Simulation summary

Task: estimate the SOGGA result for ordered Cd0.75Hg0.25SbAs (space group R3m).
Answer: E_form 0.10 eV per atom

Task: estimate the MS-PBEl result for AgBGeO4 (space group I-4).
Answer: E_form -1.49 eV per atom

Task: estimate the DFT-r2SCAN result for Ba6Bi3IBr2 (space group C2/m).
Answer: E_form -1.72 eV per atom

Q: What does BEEF-vdW give for LiZrCu4 (space group F-43m)?
A: The E_form is -0.09 eV per atom.

Q: What does SevenNet-0 (machine-learned potential) give for Cd2Au3Si (space group R-3m) (remark: doubtful: it relaxed to a cell whose proportions differ from the given one's by over 8%)?
A: The E_form is -0.16 eV per atom.

Task: estimate the DFT-r2SCAN result for ordered Sr0.25Ca0.75O (space group P-43m).
Answer: E_form -2.91 eV per atom

Q: What does SOGGA give for Gd2B (space group R-3m)?
A: The E_form is 0.08 eV per atom.

Task: estimate the DFT-r2SCAN result for Sr2Ni3 (space group P-3m1).
Answer: E_form -0.05 eV per atom